When PbZnSeTe [Fmmm] is calculated with GGA-PBEsol, the heat of formation is -0.04 eV/atom.
When orthorhombic Re2S3Te [Pmn21] is calculated with PET-MAD-S 1.6 (machine-learned potential) (remark: doubtful: it includes the strain energy of another functional's geometry), the heat of formation is -0.17 eV/atom.
We ran GGA-PBEsol on hexagonal La2ZrN2S2 [P-6m2] (remark: doubtful: it includes the strain energy of another functional's geometry) and found that its heat of formation is -1.59 eV/atom.
When hexagonal CdHf5 [P-62m] is calculated with GGA-PBEsol, the heat of formation is 0.02 eV/atom.
We ran PET-OMat-S (machine-learned potential) on hexagonal NbSiC2 [P63mc] and found that its heat of formation is 0.15 eV/atom.
When tetragonal Hg2GaAlS4 [I-4] is calculated with MACE-MPA-0 (machine-learned potential) (remark: doubtful: it relaxed to a cell whose proportions differ from the given one's by over 8%), the heat of formation is -0.40 eV/atom.
We ran r²SCAN on trigonal Ti3Hf3C4Si2 [P3m1] (remark: doubtful: it includes the strain energy of another functional's geometry) and found that its heat of formation is -0.94 eV/atom.
When tetragonal Pt2CuIn [P4/mmm] is calculated with GGA-PBE, the heat of formation is -0.31 eV/atom.
When rhombohedral PbSnS3 [R3m] is calculated with GGA-PBE (remark: doubtful: it includes the strain energy of another functional's geometry), the heat of formation is -0.39 eV/atom.
When trigonal HfTi2CN2 [P-3m1] is calculated with GGA-PBE (remark: doubtful: it includes the strain energy of another functional's geometry), the heat of formation is -1.47 eV/atom.
When NbMoCo6 [P-6m2] is calculated with LDA (remark: doubtful), the heat of formation is -0.24 eV/atom.
When orthorhombic ZrSi3C4 [Pmm2] is calculated with MS2 (remark: doubtful: it includes the strain energy of another functional's geometry), the heat of formation is 0.63 eV/atom.